{"formula": "LaAl₃Ge₂", "sg": "P6₃/mmc", "xc": "r2SCAN meta-GGA", "formation energy [eV per atom]": -0.34}
{"formula": "ScHfPt₂", "sg": "Cmcm", "xc": "r2SCAN meta-GGA", "formation energy [eV per atom]": -1.24}
{"formula": "Pt₆Bi₂P", "sg": "C2/m", "xc": "r2SCAN meta-GGA", "formation energy [eV per atom]": -0.19}
{"formula": "MnS3O9", "sg": "Cc", "xc": "r²SCAN+U", "formation energy [eV per atom]": -1.49}